Calculated properties

formula  space group  case  theory  remark  V/N [Å3/atom]
S4SbSr  P-1  +1.5% equibiaxial strain in (001)  MACE-MPA-0 (machine-learned potential)  -  27.5
GaIn3PdSr  Cm  uniaxial strain ∥ [010]: -0.5%  HSE06 hybrid DFT  -  23.5
SnZn8  I4/mmm  -  PET-OMat-S (machine-learned potential)  -  16.8
AsBa2GeSb  P21/m  -  PET-OMat-S (machine-learned potential)  -  35.3
Fe11Ir4Mn  Pm-3m  -  GGA-PBEsol  -  12.2
HfTiNbSn  P4mm  -  GGA-PBEsol  -  18.9
As2Cr3O8  P-1  -  MACE-MPA-0 (machine-learned potential)  not the ground state  13.8
As2CdCuLa  P3m1  -  r2SCAN meta-GGA  -  23.3
Fe3Ni  Cmmm  -  PET-OMat-S (machine-learned potential)  -  11.4
InGa2NAsP  Cm  -  GGA-PBEsol  -  19.3
C12Cl8N4S2  C2/m  at p = 3 GPa  r2SCAN+D3(BJ)  -  14.5
Nb10Ta  C2/m  -  GGA-PBEsol  -  17.5